DFT results

compound, space group, case, theory, remark, result, lab value
CaVO3, R-3c, "(01-18) slab, outermost layer O, subsurface CaVO", r2SCAN, -, specific surface energy 1.00 J m⁻², -
WS1.256O0.744, R3m, random solid solution, r²SCAN+rVV10, -, volume per atom 16.5 Å^3/atom, -
m-hafnium oxide, -, defect pair of O-site S and the Li interstitial, HSE06, a level of S_O–Li_i may be missing, complex binding energy for (S_{O}–Li_{i})[3+] formed from S_{O}[2+] + Li_{i}[+] (isolated defects minus complex) -0.24 eV; complex binding energy for (S_{O}–Li_{i})[+] formed from S_{O}[0] + Li_{i}[+] (isolated defects minus complex) 0.09 eV, -
WMoS4, P-6m2, "S on the Mo site, at the chemical potential limit most favorable to the defect", r²SCAN+rVV10 with HSE06 band edges, further charges may be stable, defect formation energy at mid-gap 3.45 eV, -
triclinic magnesium pyroborate, -, "B-site Ge, lattice site 2i, frac. coords [0.16, 0.12, 0.83]", HSE06, -, E(+/−) - E_VBM 3.76 eV; E_CBM - E(+/−) 3.42 eV, -
3C-silicon carbide, -, "(110) slab, outermost layer SiC, subsurface SiC, from the bulk band edges", HSE06, -, electron affinity (EA) 4.34 eV, "SiC (3C, F-43m): electron affinity = 3.8 eV"
indium phosphide, -, defect pair of P-site O and P-site Se, HSE06, the host may rearrange around O_P–Se_P(0), defect magnetic moment μ in the q = 0 state 0 Bohr magnetons, -
YSnF7, P21, "(100) slab, outermost layer F, subsurface F and F, from the bulk band edges", r2SCAN, -, electron affinity (EA) 4.78 eV, -
tetragonal rutile tin dioxide, -, "missing Sn atom, at the chemical potential limit most favorable to the defect", r²SCAN with HSE06 band edges, -, ΔEf(q = -3) with the Fermi energy at the VBM 15.37 eV; ΔEf(q = -4) with the Fermi energy at the VBM 18.03 eV, -
skippenite (Bi2TeSe2), R-3m, "(0001) slab, outermost layer Se, subsurface Bi, from the bulk band edges", HSE06, -, E_vac − E_VBM 5.95 eV, -
BaB2Se4, Cccm, "missing Se atom, Wyckoff position 8k (0.25, 0.25, 0.14)", DD-RSH-CAM, further charges may be stable, E(2+/+) - E_VBM 1.58 eV; E_CBM - E(2+/+) 1.45 eV; E(+/0) - E_VBM 1.63 eV; E_CBM - E(+/0) 1.41 eV, -
calcium acid pyrophosphate, C2/c, "(010) slab, outermost layer 2 H, subsurface 2 O and 2 O, from the bulk band edges", HSE06, -, electron affinity (EA) 1.60 eV, -
3R-YCuO2, -, "(11-20) slab, outermost layer YCuO2, subsurface YCuO2, from the bulk band edges", HSE06, -, electron affinity (EA) 0.84 eV, -
Zr2Ni7, C2/m, "(110) slab, outermost layer Zr, subsurface Ni and Ni and, on the other side, outermost layer Ni, subsurface Zr, Ni and Ni", r2SCAN, -, surface energy averaged over both terminations 2.49 J m⁻²; mean surface stress (fxx + fyy)/2 (tension positive) 1.4 N/m, -
NbSn2, Fddd, "(001) slab, outermost layer half a plane of Sn, subsurface Sn", r2SCAN, -, out-of-plane displacement of outer tin atoms (positive away from the slab centre) -0.56 Å, -
Pb0.733Rh0.267Se, Fm-3m, random solid solution, r²SCAN+rVV10, "The cell didn't keep the structure that is given, since its atoms moved up to 1.4 Å from their sites and it was strained by 7%, so its values are those of a distorted form", mean bond length dav(Pb–Se) 3.14 Å; mean bond length dav(Rh–Se) 2.72 Å, -
MgCd7O8, P3m1, "Cd-site In, growth environment in which the defect forms most readily, lattice site 1b (1/3, 2/3, 0.49)", r²SCAN with HSE06 band edges, "Its formation energy is below zero at every Fermi level, so either the crystal takes up this defect in bulk, or a competing phase that would limit it isn't listed", ΔEf(q = +1) with the Fermi energy at the VBM -2.33 eV; ΔEf(q = 0) with the Fermi energy at the VBM -0.89 eV, -
A15 niobium-tin, Pm-3n, "(110) slab, outermost layer Sn, subsurface Nb and, on the other side, outermost layer Nb, subsurface Nb and Nb", r2SCAN, -, surface energy averaged over both terminations 2.11 J m⁻²; mean surface stress (fxx + fyy)/2 (tension positive) 3.2 N/m, -
c-boron arsenide, -, defect pair of As on the B site and a missing B atom, HSE06, -, E(+/0) - E_VBM 0.30 eV; E_CBM - E(+/0) 1.53 eV; E(0/−) - E_VBM 0.74 eV; E_CBM - E(0/−) 1.09 eV, -
Sr3V2O3S4, P63, "(12-30) slab, outermost layer Sr (out of Sr2O), subsurface O, S, O (out of OS), S (out of OS), VS, SrO (out of Sr2O) and S, from the bulk band edges", r2SCAN, -, electron affinity (EA) 3.16 eV, -
CuAsO3, R-3, "(0001) surface, ending in Cu over 3 O", r2SCAN, -, WF 4.60 eV, -
ZnS, -, "O migration by the interstitial mechanism, zinc-blende, charge 0", RPA+ on HSE06's orbitals, this method missed its lab check, 3D migration barrier 1.53 eV, -
Sc2Mo3O12, Pbcn, "Cl on O's site, site 8d at 0.17 0.36 0.2", HSE06, -, E(+/0) - E_VBM 3.85 eV; E_CBM - E(+/0) 1.29 eV, -
MnAlSi, I4mm, "(101) slab, outermost layer half a plane of Si, subsurface Al, from the bulk band edges", HSE06, -, E_vac − E_VBM 4.76 eV, -